Sc4La3GaO12 in P-1 by TM → volume 13.8 Å3/atom
TlNbOBr4 in C2, +1.8% shear strain between [010] and [100] by r2SCAN+rVV10 → mean nearest-neighbour distance 2.438 Å, minimum first-shell coordination distance d$_{min}$ of Nb 1.767 Å, distance from Nb to its farthest first-shell neighbor 1.767 Å
rhombohedral Li$_{4}$SSe in R$\bar{3}$m, No. 166 by r²SCAN → m$_{h}$* (harmonic average over directions) 0.679 m₀
Pd4InGaAl4 in C2/m, -3% uniaxial strain along [001] by optB86b-vdW → electronic DOS in a window of about ±0.2 eV centered on the Fermi energy 0.258 states/eV per atom
spinel CdIn$_{2}$O$_{4}$ in Fd$\bar{3}$m, No. 227, uniaxially strained by +1% along [001], zero transverse strain by GGA-PBEsol → min. optical phonon freq. at Γ (imag. as negative) 82.73 cm^-1
trigonal AlGaN$_{2}$ (aluminum gallium nitride) in P3m1, No. 156, superlattice, 2/2 stacking by HSE → theoretical band gap 4.09 eV
Zr3TiO8 in P-43m by GGA-PBEsol (remark: without LO-TO splitting) → highest phonon wavenumber at q = 0 (without LO–TO splitting) 725 cm^-1
hexagonal Ra$_{2}$SrBr$_{6}$ (radium strontium bromide) in P$\bar{6}$2m, No. 189 by GGA-PBEsol → elastic stiffness c13 22.85 GPa, elastic stiffness c33 44.76 GPa, elastic stiffness c44 16.73 GPa, Voigt-Reuss-Hill Poisson ratio ν$_{VRH}$ 0.310, aggregate compressional wave velocity V$_{P}$ 2.982 km s⁻¹, S-wave velocity of the polycrystalline material 1.563 km s⁻¹